Simulation summary

[rev-vdW-DF2//r2SCAN+rVV10] NiF2(110), reaction Ni* + F* + H(Me2amd)(g) → Ni(Me2amd)* + HF(g) (Me2amd = N,N'-dimethylacetamidinate) at a top Ni atom (originally bonded to 5 F), 1.20 nm² cell (remark: not checked against measurements; its electronic state is in doubt): ΔE of ligand uptake = -1.08 eV
[DFT-PBEsol] interstitial Cl in a stack of amorphous HfO2 and amorphous SiO2 between TiN(001) electrodes with 1.7 more O per nm², 2.3 Å from the electrode's outer plane at interface 1 (with the amorphous HfO2), 8.6×10¹³ per cm² (remark: one site in one model; the defect moves or rebonds away from this site; includes a wider rearrangement of the stack; only its sign was checked against measurements): electron barrier shift (positive for an increase in effective work function) = 0.45 eV
[r2SCAN with half a core hole] amorphous GaZnO_x (Ga/Zn = 1/1), O atom (of those within 4 Å) whose 1s level changes most at an O vacancy (charge +2) (remark: such values missed their lab check; a learned potential made the glass; most sites include a lasting rearrangement of the glass): 1-sigma spread of the intensity-weighted mean energy of the O K-edge absorption over 36 sites = 0.20 eV, E_centroid (O K-edge XAS, 528–548 eV, 1 eV broadening, calibrated to expt. ZnO peak, avg. of the 12 sites bonded to 2 Ga + 1 Zn) = 539.07 eV, E_centroid (O K-edge XAS, 528–548 eV, 1 eV broadening, calibrated to expt. ZnO peak, avg. of the 3 sites bonded to 2 Ga + 2 Zn) = 538.86 eV, normalized first moment of the O K-edge absorption spectrum over 528–548 eV (1 eV broadening, calibrated to the measured ZnO peak, 5-site average for O bound to 3 Ga) = 538.96 eV, E_centroid (O K-edge XAS, 528–548 eV, 1 eV broadening, calibrated to expt. ZnO peak, avg. of the 5 sites bonded to 3 Ga + 1 Zn) = 539.16 eV, E_centroid (O K-edge XAS, 528–548 eV, 1 eV broadening, calibrated to expt. ZnO peak, avg. of the 7 sites bonded to 1 Ga + 2 Zn) = 539.02 eV
[PBEsol on r2SCAN geometries] tungsten carbide WC [P-6m2], substitutional iridium impurity at the carbon site, element-rich limits at μi = μi(pure element) or where a vacancy formation energy reaches zero, other compounds neglected (remark: not checked against measurements): dissolution energy of Ir from bulk Ir (W-rich) = 7.69 eV, dissolution energy of Ir from bulk Ir (C-rich) = 8.18 eV
[DFT (r2SCAN)] Si [Fd-3m], interstitial gold atom at a pure-edge Lomer dislocation, Burgers vector 1/2⟨110⟩, line along ⟨110⟩, glide plane (001), core structure: 5/7 ring, one defect per 15.4 Å of line (remark: this method missed its lab check; the crystal between the cell's cores is strongly sheared): binding energy to the dislocation (positive = attractive) at a Fermi level 0.21 eV above the VBM = 1.86 eV, binding energy to the dislocation (positive = attractive) at a Fermi level 0.54 eV above the VBM = 2.15 eV
[hybrid DFT (HSE06)] Ga dangling bond (backed by two As and one O) with Si in place of the Ga near the interface of Al2O3 on cation-terminated In0.5Ga0.5As(001), in In0.5Ga0.5As, 0.3 Å from the lower cation-terminated In0.5Ga0.5As(001)/Al2O3 interface (no. 2) (remark: one site in one model): total spin magnetization in charge state -2 = 0.00 Bohr magnetons, closest-neighbor bond length of the Si atom, to O, charge state -2 = 1.676 Å, atomic charge of Si in the intrinsic atomic orbital basis, charge state -2 = 0.44 e
[DD-RSH-CAM] MgAl2O4 spinel [Fd-3m], interstitial tantalum (remark: a lower state may be missing; this method missed its lab check on levels): 0–0 transition energy for hole capture starting from charge state +3 = 4.97 eV, dFC (hole capture, initial charge state +3) = 1.47 eV, average phonon energy for hole capture in charge state +3 = 93 meV, lower bound on the Huang–Rhys factor S for hole capture in charge state +3 = 15.9, classical barrier for nonradiative hole capture in charge state +3 = 2.09 eV, emission peak energy for radiative hole capture in charge state +3 = 3.50 eV
[rev-vdW-DF2] cluster of 5 Mg atoms on the clean rutile TiO2(110) surface, lowest-energy isomer identified, without surface reaction (remark: the same calculation in r2SCAN+rVV10 missed its lab check; a larger cell may hold a lower, longer shape; depends on the slab's thickness): binding energy per atom relative to isolated adatoms (positive = bound) = -0.30 eV, detachment energy of one atom to an isolated adatom = -0.67 eV, E/atom above the bulk metal = -0.50 eV, per-atom atomization energy of the supported cluster, to free atoms and the bare surface = 1.87 eV, energy required to break up into separate 3- and 2-atom clusters on the surface = -1.23 eV